Calculated properties

Calculations on ZrRb2Br6 (No. 225) with SevenNet-0 (machine-learned potential) yield a cell volume per atom of 36.8 A^3/atom.
Calculations on ordered Cd0.5Zn0.5Te (No. 156) with LDA yield a cell volume per atom of 30.5 A^3/atom.